r2SCAN molecular dynamics run on amorphous HfO2 (6.7 OH per nm²) after substitution of Br for OH at 3.3 per nm², recoil ejection of Br from the surface, outward normal impulse on the bromine atom, bound to the surface via 2 hafnium neighbors and recessed 2.00 Å from the highest atom, 1.19 nm² simulation cell at 0 K (remark: not checked against measurements; it probably comes clear as an ion, and the cost of making it neutral is counted; a learned potential made the glass) finished: estimated outward kinetic energy Ek retained by the bromine atom after ejection by a recoil of 6.526 eV = 0.39 eV